HISS gives Cd1 Hg2 S3 (space group Imm2) (with the lattice vectors of MgHg$_2$S$_3$) a theoretical E$_{gap}$ of 1.41 eV.
HSE06 predicts that Mg1 Pt2 Ta1 (space group P4/mmm) has a K$_0$ of 176 GPa.
optB88-vdW gives ordered Zr$_{0.25}$Hf$_{0.75}$C (space group Pmmm) (remark: doubtful: it includes the strain energy of another functional's geometry) a heat of formation of -1.10 eV/atom.
WC gives La2Co4SbAs3 (space group Amm2) a D(E) averaged from about 0.4 eV below to about 0.4 eV above E$_F$ of 0.741 states/eV per atom, a spin polarization near the Fermi level of -24.94 % and a largest on-site spin moment of 0.846 μ_B.
r2SCAN predicts that Al1 Ga2 N2 P1 (space group Imm2) (under biaxial strain of +2.4% in the (001) plane, other dimensions fixed) has a theoretical E$_{gap}$ of 0.54 eV.
LDA gives O3 Sb1 Y1 (space group R3m) a θ$_D$ from the mean sound velocity of 298.1 K.
PBEsol+D3(BJ) gives Be1 Hg1 S2 (space group Cm) (remark: doubtful: it includes the strain energy of another functional's geometry) a heat of formation of -0.67 eV/atom.
DD-r2SCANH gives O3 Pd1 Te1 (space group P2$_1$/m) (under biaxial strain of +1% in the (001) plane, other dimensions fixed) a theoretical min. direct gap of 2.789 eV.
PBEsol+DMFT predicts that VTe2 (space group P-6m2) (+2% biaxial strain in the (0001) plane) has a largest long-lived d-shell local moment in the paramagnetic state of 0.835 μ_B, a largest instantaneous d-shell magnetic moment of 2.025 μ_B and a QP mass enhancement of 1.874.
HSE06 predicts that La2RuSe (space group P4/mmm) has a theoretical E$_{gap}$ of 0.00 eV.
r2SCAN-L predicts that ordered Hf$_{0.5}$Zr$_{0.5}$O$_2$ (space group Cmmm) ((100) biaxial strain, ε = +0.5%) has a V/N of 12.8 Å3/atom.
HISS predicts that Cd2 Hg2 Mg2 S5 Te1 (space group C2) (under uniaxial strain of +3% in the [010] direction) has a V/N of 25.9 Å3/atom.
SOGGA predicts that Al2 Nb3 (space group P4/mbm) has a heat of formation of -0.25 eV/atom.
HSE06 gives ordered Mg$_{0.75}$Hg$_{0.25}$Se (space group Pm$\bar{3}$m) a theoretical E$_{gap}$ of 0.00 eV.
LDA gives As1 Mg2 P1 Sr1 (space group P$\bar{3}$m1) (superlattice period 2 + 2) (remark: doubtful: it includes the strain energy of another functional's geometry) a heat of formation of -1.00 eV/atom.
r2SCAN gives ordered Sc$_{0.8}$Ga$_{0.2}$N (space group Immm) a theoretical E$_{gap}$ of 0.82 eV.